Calculated properties

| Crystal | Space group | System | Method | Result |
|---|---|---|---|---|
| monoclinic Al3Bi2SbO6 | C2/m | - | DFT (PBEsol) | average DOS within approximately ±0.4 eV of the Fermi level 0.143 states/eV per atom; maximum zone-centre vibrational frequency of the computational cell 595.6 cm⁻¹; formation energy referenced to the C2/m phases of AlBiO2 and AlSbO2 -0.472 meV per atom |
| monoclinic PtPdS4 | P21/c | same cell size and shape as PtPdSe4 | DFT-LDA | average DOS within approximately ±0.4 eV of the Fermi level 0.207 states/eV per atom |